| Crystal | Space group | Theory | Result |
|---|---|---|---|
| Ti5MoCo4 | P4/mmm, no. 123 | r²SCAN | magnetisation 0.25 T; spin polarisation at Fermi level 30 % |
| NbWCr4 | F-43m, no. 216 | r²SCAN | shear modulus 74.3 GPa; Young's modulus 204 GPa; Poisson ratio 0.37; density 10.1 g/cm³; hydrostatic bulk modulus 266 GPa; universal anisotropy index 0.49 |
| Ti2BC | Cmcm, no. 63 | r²SCAN | absorption of a small sphere in water (400 to 700 nm) 12 μm²/μm³; absorption of a small sphere in water (700 to 1350 nm) 5.4 μm²/μm³ |
| BaZn(CO3)2 | R-3 | r²SCAN | elastic constant (C11) 175 GPa; elastic constant (C12) 88.1 GPa; elastic constant (C13) 56.3 GPa; elastic constant (C33) 74.0 GPa; elastic constant (C44) 20.1 GPa; elastic constant (C14) 10.6 GPa |